At the HSE06 hybrid DFT level, F6 Na3 Tl1 (space group P2₁/c, #14) shows a calculated E_gap of 5.56 eV. According to HSE06 with spin-orbit coupling, As2 Na2 S6 Sn1 (space group P3̄, #147) has a calculated E_gap of 1.62 eV. At the HSE06 hybrid DFT level, O7 Sb2 Zn2 (space group Fd3̄m, #227) shows a calculated E_gap of 3.16 eV. According to HSE06 hybrid DFT, C3 Ca2 Mg1 O9 (space group P31c, #159) has a calculated E_gap of 6.69 eV. At the r²SCAN+rVV10 level, Pd1 Sn1 Y2 (space group Fm3̄m, #225) shows a calculated E_gap of 0.00 eV. According to HSE06 hybrid DFT, Hg1 Na1 O4 P1 (space group Cmcm, #63) has a calculated E_gap of 3.32 eV. At the HSE06 hybrid DFT level, Mg₂SiO₄ (dimagnesium silicate) (space group Fd3̄m, #227) shows a calculated E_gap of 6.99 eV. Experiment gives Mg2SiO4 (forsterite, Pnma) a band gap of 8.4 eV (single crystal). At the r²SCAN+rVV10 level, B32 LiIn shows a calculated E_gap of 0.00 eV. According to GW (G0W0 from HSE06), Sr2Sc2O5 (space group C2/m) has a calculated E_gap of 6.28 eV. At the HSE06+D3 level, Sb1 Se1 Zr1 (space group Immm, #71) shows a calculated E_gap of 0.00 eV. According to r2SCAN meta-GGA, MgS (magnesium monosulfide) (space group F4̄3m, #216) has a calculated E_gap of 4.12 eV. At the HSE06 hybrid DFT level, Ag1 In3 P2 Se2 (space group P4̄m2, #115) shows a calculated E_gap of 0.94 eV. At the HSE06 hybrid DFT level, SrIn2I8 (space group I422) shows a calculated E_gap of 2.97 eV. According to HSE06 hybrid DFT, Ca1 K1 O9 P3 (space group P6̄c2, #188) has a calculated E_gap of 7.04 eV. At the HSE06 hybrid DFT level, Ca1 Ge1 Sr1 (space group Pnma, #62) shows a calculated E_gap of 0.87 eV. According to HSE06 hybrid DFT, As1 Ca1 P2 (space group P1̄, #2) has a calculated E_gap of 0.00 eV. At the r2SCAN meta-GGA level, Bi1 In1 S2 (space group P2₁/m, #11) (remark: without spin-orbit coupling) shows a calculated E_gap of 0.00 eV. At the HSE06 hybrid DFT level, Hg1 Mg2 Se4 Zn1 (space group I4̄2m, #121) shows a calculated E_gap of 2.13 eV. At the HSE06 hybrid DFT level, H4 Mg2 Os1 (space group Cmcm, #63) shows a calculated E_gap of 2.29 eV. At the HSE06 hybrid DFT level, Ca4 H14 Mg3 (space group P6̄2m, #189) shows a calculated E_gap of 4.22 eV. According to HSE06 hybrid DFT, Ba1 Cd1 F1 P1 (space group P4/nmm, #129) has a calculated E_gap of 1.86 eV. At the HSE06 hybrid DFT level, Hg2P2O7·2H2O (space group P-1) shows a calculated E_gap of 3.74 eV. At the HSE06 with spin-orbit coupling level, Ag1 As2 Ba1 Li1 (space group I4̄m2, #119) shows a calculated E_gap of 0.00 eV. According to G0W0 with spin-orbit coupling, Zr3GeO8 (space group I-42m) has a calculated E_gap of 6.15 eV.